With LAK, we obtain for TaWGe<sub>2</sub>Si<sub>2</sub> (Cmmm) a computed E<sub>gap</sub> of 0.00 eV.